First-principles data

| crystal | symmetry | theory | result |
|---|---|---|---|
| hexagonal yttrium rhodium zinc silicide (Y3Rh9Zn3Si2) | P-62m | DFT (r2SCAN) | worst-axis resistivity scaling figure of merit ρ_0 × λ 27.3 ×10⁻¹⁶ Ω m² |
| monoclinic Cu3SeCl2 | Cc | DFT (r2SCAN) | worst-axis resistivity scaling figure of merit ρ_0 × λ 41.7 ×10⁻¹⁶ Ω m² |
| PdAu6Zn5 | Cmmm | DFT (r2SCAN) | worst-axis resistivity scaling figure of merit ρ_0 × λ 10.9 ×10⁻¹⁶ Ω m² |
| rhombohedral intermetallic ScTi2Mn9 | R-3m | DFT (r2SCAN) | worst-axis resistivity scaling figure of merit ρ_0 × λ 33.4 ×10⁻¹⁶ Ω m²; degree of spin polarization of the current 37 % |
| monoclinic copper tantalum selenide (CuTa2Se6) | C2/m | r²SCAN+rVV10 | worst-axis resistivity scaling figure of merit ρ_0 × λ 101 ×10⁻¹⁶ Ω m² |
| monoclinic intermetallic Sr4Pd4Sn3 | C2/c | DFT (r2SCAN) | worst-axis resistivity scaling figure of merit ρ_0 × λ 42.6 ×10⁻¹⁶ Ω m² |
| orthorhombic intermetallic Nb2PtAu2 | Immm | DFT (r2SCAN) | worst-axis resistivity scaling figure of merit ρ_0 × λ 22.0 ×10⁻¹⁶ Ω m² |
| tetragonal intermetallic MnPt5Ga | P4/mmm | DFT (r2SCAN) | worst-axis resistivity scaling figure of merit ρ_0 × λ 11.5 ×10⁻¹⁶ Ω m²; degree of spin polarization of the current 20 % |
| orthorhombic intermetallic Ba3Rh2In3 | Cmcm | DFT (r2SCAN) | worst-axis resistivity scaling figure of merit ρ_0 × λ 58.0 ×10⁻¹⁶ Ω m² |
| tetragonal intermetallic BaRhSn | P4/nmm | DFT (r2SCAN) | worst-axis resistivity scaling figure of merit ρ_0 × λ 25.0 ×10⁻¹⁶ Ω m² |
| trigonal silicon telluride (Si2Te3) | P-31m | r²SCAN+rVV10 | worst-axis resistivity scaling figure of merit ρ_0 × λ 49.9 ×10⁻¹⁶ Ω m² |
| monoclinic Fe2Ac2Ge2N | C2/m | DFT (r2SCAN) | worst-axis resistivity scaling figure of merit ρ_0 × λ 79.2 ×10⁻¹⁶ Ω m² |
| ZrTiNb | C2/m | DFT (r2SCAN) | worst-axis resistivity scaling figure of merit ρ_0 × λ 18.9 ×10⁻¹⁶ Ω m² |
| Cu2Au3Zn | Cmmm | DFT (r2SCAN) | worst-axis resistivity scaling figure of merit ρ_0 × λ 8.81 ×10⁻¹⁶ Ω m² |
| Mg4Pt3 | R-3m | DFT (r2SCAN) | worst-axis resistivity scaling figure of merit ρ_0 × λ 18.8 ×10⁻¹⁶ Ω m² |
| tetragonal lanthanum palladium gold antimonide (La2Pd3AuSb4) | P-4m2 | DFT (r2SCAN) | worst-axis resistivity scaling figure of merit ρ_0 × λ 33.6 ×10⁻¹⁶ Ω m² |